Simulation summary

Sr6ZrO8 (Fm-3m) / r2SCAN / high-frequency dielectric constant ε$_{∞}$ (r2SCAN): 3.39
Bi$_{2}$PTe$_{3}$Br$_{3}$ (P31m, No. 157) / HSE06 with spin-orbit coupling / proportion of conduction band edge spin polarization along one axis, HSE06 hybrid functional: 50 % / HSE06 spin splitting at the conduction band minimum: 101 meV / HSE06 band gap including spin-orbit coupling: 0.59 eV / HSE06 VB-edge uniaxial spin fraction: 50 % / valence-band-edge spin splitting calculated with HSE06: 153 meV / linear spin-splitting coefficient at the valence band maximum (HSE06): 1.89 eV Å
Sc3S2Cl2 (R-3m) / r2SCAN / bulk modulus B: 30 GPa
α-BiMn / PBEsol / average phonon-limited current spin polarization: 58 % / maximum spin polarization of the phonon-limited current over all directions: 79 % / magnitude of the mean spin polarization P of the phonon-limited conductivity: 58 % / ρ$_{ph}$(300 K) along the most conductive axis: 13.15 micro-ohm cm
Al2Mo3N6 (P63/mcm), (10-13) surface / r2SCAN+rVV10 / specific surface energy: 3.15 J m⁻²
SnPd$_{3}$Mg$_{6}$ (C2/c, No. 15) / r2SCAN / total magnetic moment per atom: 0.00 μB per atom
Au$_{6}$Pt$_{2}$Pd$_{19}$O$_{30}$ (Immm, No. 71) / r2SCAN / decomposition energy ΔE$_{d}$ (compound minus competing phases): 28 meV/atom / DOS(E$_{F}$): 0.14 per eV per atom
TlSbTe2 (R-3m) / r2SCAN+rVV10 / formation energy: -0.25 eV per atom
Cd$_{2}$AgTe$_{2}$I (Cmc2$_{1}$, No. 36) / r2SCAN / bulk modulus B: 35 GPa
PtSrSb (P-6m2, No. 187) / r2SCAN+rVV10 / shear modulus μ: 29 GPa / elastic modulus: 76 GPa
Ir$_{2}$Rh$_{2}$BaSi$_{4}$ (C2/m, No. 12) / SCAN / mean atomic volume: 17.3 A^3/atom
V$_{2}$MnO$_{6}$ (C2/m, No. 12), temperature: 300 / r2SCAN+U / four-phonon scattering fraction for heat-carrying modes at 300 K from the Boltzmann transport equation with r2SCAN+U: 14.9 % / thermal-conductivity-weighted median phonon mean free path Λ$_{50}$ at 300 K (Boltzmann transport, r2SCAN with Hubbard U): 3.9 nm